First-principles data

Calculations on triclinic ZnCs3F6 (P-1) with DFT (PBEsol) yield a bulk modulus of 33 GPa.
Calculations on GaAl3N2P2 (P3m1) (+3% biaxial strain in the (0001) plane) with vdW-DF2 yield a lowest optical phonon at the zone centre (negative if imaginary) of 91.91 cm⁻¹.
Calculations on hexagonal NaGeAs (P63mc) with revTPSS yield a formation energy of -0.32 eV/atom.
With MS0, we obtain for Pd7Zn (Fm-3m) a volume of 14.4 Å³/atom.